- all-amorphous Al2O3-on-SiO2 stack, O atom (bonded to 1 Si at 1.66 Å and 2 Al at 1.90 to 1.92 Å; 2.4 Å from the defect's centre; 0.2 Å into the amorphous SiO2 from the interface) at an O vacancy (charge 0; 1.2 Å into the amorphous Al2O3 from the interface) in a stack: HSE06 ΔSCF (remark: atoms' shifts narrowly missed their lab check; one small model of the interface; includes this model's interface dipole) O 1s XPS peak shift toward higher binding energy from the average position inside the amorphous Al2O3 before the defect is introduced 0.31 eV
- non-crystalline Ga-Zn oxide of metal composition Ga:Zn = 1:1, O atom (bonded to 2 Ga and 1 Zn at 1.83 to 1.98 Å), pristine structure from quench run 2: LAK on r2SCAN geometries (remark: such values missed their lab check; a learned potential made the glass) ¹⁷O C_Q 3.77 MHz
- non-crystalline In-Zn oxide of metal composition In:Zn = 1:3, Zn atom (bonded to 5 O; 3.17 Å from the defect) at an O vacancy holding one H (charge +1; as H on metal; the missing O was bonded to 2 In and 2 Zn; nearest metals In at 2.1 Å, Zn at 2.2 Å, In at 2.5 Å, Zn at 2.7 Å and Zn at 2.7 Å): LAK on r2SCAN geometries (remark: such values missed their lab check; a learned potential made the glass) electric quadrupole interaction constant C_Q(⁶⁷Zn) 22.2 MHz
- BN (space group F-43m, #216), interstitial Zn diffusion, path: the lowest for long-range travel, charge +2: DFT-r2SCAN (remark: a rival form or path lies close; not checked against measurements) activation volume for migration (positive when the barrier increases with pressure) 1.5 Å3, dE_m/dε for in-plane biaxial strain, (001) plane (ε > 0 in tension, min. over orientations) -85 meV/%, dE_m/dε for in-plane biaxial strain, (001) plane (ε > 0 in tension, max. over orientations) -47 meV/%, min. dE_m/dε over orientations (uniaxial stress ∥ [110], tensile ε > 0) -170 meV/%, (∂E_m/∂ε)_max over orientations, uniaxial stress along [110], tension positive 85 meV/%
- a-InGaZnO4 (cooling rate 270 K/ps), O atom (bonded to 3 In and 2 Zn at 2.14 to 2.36 Å), pristine structure from quench run 7: r2SCAN with semicore states (remark: such values missed their lab check; a learned potential made the glass) ¹⁷O C_Q 1.88 MHz
- gas-phase dissociation Ni(C2Me2)(CO)3⁻ (in loosely held pieces) → Ni(CO)3⁻ + MeC≡CMe, C2Me2: 2-butyne: ωB97M-V//ωB97X-D3(BJ) (remark: not checked against measurements) energy of dissociation at 0 K 0.11 eV
- a-Si3N4 [4.3 NH2 + 4.3 NH per nm²] in comparison with a-SiO2 [4.1 OH per nm²], initial uptake of HfCl4 after the inhibitor acetic acid (100 Pa; a layer with a one-molecule gap in each cell wherever it stays), P_prec = 10 Pa: transition-state theory on optB88-vdW//r2SCAN+rVV10 (no better than guessing on published processes) (remark: r2SCAN+rVV10 missed its lab check on sticking probabilities; first steps on ideal surfaces, not a film's selectivity; one patch of a glass that a learned potential made; the slab has a lower form; this approach missed its lab check on selectivity; uptake on Si3N4 may be too high; uptake on SiO2 may be too low) log10 of the Si3N4/SiO2 uptake rate ratio at 150 °C 0.0
- non-crystalline Ga-Zn oxide of metal composition Ga:Zn = 1:2, Zn atom (bonded to 4 O at 1.88 to 2.24 Å), pristine structure from quench run 1: HSE06 on r2SCAN geometries (remark: such values missed their lab check; a learned potential made the glass) electric quadrupole interaction constant C_Q(⁶⁷Zn) 31.8 MHz
- CH2NH2* ⟶ CH2NH* + H* at the Si-terminated (011) facet of RhSi (MnP structure type, lattice constants b < a < c): harmonic transition-state theory on r2SCAN+rVV10//rev-vdW-DF2 (remark: the same calculation in rev-vdW-DF2 missed its lab check on barriers) log10 of the forward rate constant in s⁻¹ at 200 °C 3.7, log10 of the forward rate constant in s⁻¹ at 300 °C 5.3, log10 of the forward rate constant in s⁻¹ at 400 °C 6.4, 300 °C reverse rate constant per site at unit coverages, log10(k/s⁻¹) 6.1
- reaction CF3CF2CH3(g) + e⁻ → C2F5⁻(g) + CH3(g), parent molecule: 1,1,1,2,2-pentafluoropropane: ωB97M-V//ωB97X-D3(BJ) (remark: not checked against measurements) 0 K thermochemical limit for the reaction 2.34 eV
- CH3I/Mo(321): r2SCAN+rVV10//rev-vdW-DF2 (remark: the same calculation in rev-vdW-DF2 missed its lab check on binding energies) ΔG_ads (harmonic approximation, 200 °C, 10 Pa) -0.35 eV, ΔG_ads (harmonic approximation, 300 °C, 10 Pa) -0.13 eV, ΔG_ads (harmonic approximation, 400 °C, 10 Pa) 0.09 eV
- clean Si(001)-2×1, strained by +1.5% in its plane, reaction SiHCl3(g) → SiHCl2* + Cl* (dissociative adsorption; the two halves go to the two atoms of one dimer) at whichever two nearby dimer atoms give the lowest path (bare Si and bare Si), 2.44 nm² cell: HSE06-D3(BJ)//r2SCAN+rVV10 (remark: r2SCAN+rVV10 missed its lab check on barriers; a barrierless path may exist) transition-state energy relative to the adsorbed state 0.08 eV, ΔE_TS with reactants at infinite separation as reference -0.44 eV, reverse activation energy 2.22 eV, energetic span δE, max(E_j − E_i) with state j after state i 0.08 eV
- h-RuScSi, r2SCAN-optimized geometry: r2SCAN with spin–orbit coupling resistivity–mean free path product for transport along a, constant-λ approximation 206 ×10⁻¹⁶ Ω m², resistivity–mean free path product for transport along c, constant-λ approximation 13.6 ×10⁻¹⁶ Ω m², constant-mean-free-path ρλ (harmonic mean over the three principal axes) 36.1 ×10⁻¹⁶ Ω m²
- alpha-Al2O3, Be substituting for Al, 1×10²⁰ cm⁻³ defects in the +3 charge state, Be displaced from the lattice site on relaxation, without phonon–carrier scattering: PBEsol (partly with r2SCAN force constants) + T-matrix and Boltzmann transport (remark: the same calculation in r2SCAN missed its lab check on dopants that give free carriers; the defect's scattering is probably a little low) ⟨τ_ph-def⁻¹⟩ at 2 THz (IFC perturbation only) 2.0 ns⁻¹, ⟨τ_ph-def⁻¹⟩ at 3 THz (IFC perturbation only) 12 ns⁻¹, ⟨τ_ph-def⁻¹⟩ at 4 THz (IFC perturbation only) 110 ns⁻¹, ⟨τ_ph-def⁻¹⟩ at 6 THz (IFC perturbation only) 180 ns⁻¹, ⟨τ_ph-def⁻¹⟩ at 8 THz (IFC perturbation only) 210 ns⁻¹, ⟨τ_ph-def⁻¹⟩ at 12 THz (IFC perturbation only) 240 ns⁻¹
- the reaction Ta(NH)Cl3* → TaNCl3* + H* on N-terminated ε-TaN(10-11): optB88-vdW//rev-vdW-DF2 (remark: the same calculation in rev-vdW-DF2 missed its lab check) barrier height from the adsorbed reactant to the transition state 0.81 eV
- single Rh adatom at an W-substituted A-type step of Rh(111), with every second edge atom replaced by W: transition-state theory on r2SCAN+rVV10 with PBEsol's prefactor (remark: this method missed its lab check on barriers; the slab's magnetism may be an artefact; the added element's arrangement is assumed; the prefactor is assumed, and may be tenfold off) push-out rate per path for descending the step at 25 °C 8.8e+06 s⁻¹, push-out rate per path for descending the step at 100 °C 1.1e+08 s⁻¹, push-out rate per path for descending the step at 250 °C 1.9e+09 s⁻¹, push-out rate per path for descending the step at 400 °C 9.2e+09 s⁻¹